First-principles data

| Crystal | Symmetry | Case | Functional | Remark | Highest-frequency Γ mode without LO–TO splitting [1/cm] |
|---|---|---|---|---|---|
| OsOBr$_{2}$ | No. 71 | in the unit cell of OsOCl$_{2}$ | r²SCAN+D3(BJ) | without LO-TO splitting | 868 |
| GeP$_{2}$ | No. 205 | at 16 GPa | vdW-DF3-opt2 | without LO-TO splitting | 505 |